Task: estimate the rev-vdW-DF2 result for a sheet of GeBiSbTe4 (R3m) (layer count 1).
Answer: ionisation energy 5.26 eV

Q: What does PET-OMAD-S+D3(BJ) (machine-learned potential) give for a sheet of I-Cu2WS4 (layer count 1)?
A: The cleavage energy is 0.58 J/m2.